Computed values

| compound | symmetry | theory | result |
|---|---|---|---|
| Gd3YO6 | Cmc21 | r²SCAN | density 7.44 g/cm3 |
| Ti6Ir5Pd | C2/m | r²SCAN | DOS(EF) (with SOC) 0.59 per eV per atom |
| tetragonal Ir2InB2 | I4/mmm, No. 139 | r²SCAN | formation energy -0.24 eV atom⁻¹ |
| CsCdBi | P4/nmm | r2SCAN+rVV10 | 6p-projected electron count per Bi site in the occupied bands 4.5; Bi 6p-band center vs. EF (occupied states) -1.78 eV |